DFT results

| Compound | Case | Functional | Remark | Result |
|---|---|---|---|---|
| m-Hf0.5Zr0.5O2 (111) slab in vacuum (P21/c, 2 cation layers) | Hf/Zr alternating plane by plane, after adsorption of 4 H2O per side per 49 Å² cell | r2SCAN on r2SCAN+rVV10 geometries | not checked against measurements; sensitive to the arrangement of H | magnitude of the difference between its faces' vacuum levels 0.16 eV |
| slab model of the orthorhombic Pca21 HfO2 (110) surface (free-standing, 8 cation layers) | bulk P along [001], NH-substituted surfaces (3 O replaced per 36 Å² on each) | HSE06 on r2SCAN+rVV10 geometries | not checked against measurements; sensitive to the arrangement of H | magnitude of the difference between its faces' vacuum levels 0.00 eV; change in ionisation energy from the bare film (from the bulk band edge, mean of both faces) -0.05 eV |
| m-ZrO2 (010) slab in vacuum (P21/c, 6 cation layers) | double-sided HF adsorption, 2 per side per 27 Å² cell | r2SCAN on r2SCAN+rVV10 geometries | not checked against measurements; sensitive to the arrangement of H | magnitude of the difference between its faces' vacuum levels 0.00 eV |
| free-standing slab model of the anatase (I41/amd) TiO2 (100) surface containing 8 cation layers | 2×1 slab, coverage of 7 H2O per 72 Å² on each face | r2SCAN on r2SCAN+rVV10 geometries | not checked against measurements; some molecules are loosely bound and turn easily; sensitive to the arrangement of H | magnitude of the difference between its faces' vacuum levels 0.00 eV |
| substrate-free alpha-Ga2O3 film (R-3c corundum) with (11-20) orientation and 6 layers of cations | reference cell for hkl: 5.0 × 5.0 × 13.4 Å, adsorbate loading per face: 2 H2O per 39 Å² | LDA on r2SCAN+rVV10 geometries | not checked against measurements; sensitive to the arrangement of H | magnitude of the difference between its faces' vacuum levels 0.00 eV |
| substrate-free alpha-Al2O3 film (R-3c corundum) with (10-10) orientation and 12 layers of cations | reference cell for hkl: 4.8 × 4.8 × 13.0 Å, adsorbate loading per face: 3 HF per 62 Å² | r2SCAN on r2SCAN+rVV10 geometries | not checked against measurements; sensitive to the arrangement of H | magnitude of the difference between its faces' vacuum levels 0.00 eV |